Simulation summary

LaAg3Al (I4mm), Sn substituting for Al, 1 in 5
functional: GGA-PBEsol
density of states within about 0.4 eV of the Fermi level: 0.647 states/eV per atom

BaRuP (P4/nmm), (101) face, 7.4 Å film
functional: GGA-PBEsol
work function: 2.99 eV